DFT results

BaScF5 (C2/c, no. 15) by r2SCAN shifted to the HSE06 gap → onset of direct absorption at 1 per μm 8.45 eV, calculated onset above band gap 0.06 eV, onset of direct absorption at 10 per μm 8.93 eV, direct absorption at 589 nm 0.00 per μm, efficiency of an ideal solar cell 0.5 μm thick by direct absorption 0.0 %
Ta3Zn3C (Fd-3m) by r2SCAN → permittivity at 633 nm (ε1) 5.1, permittivity at 633 nm (ε2) 19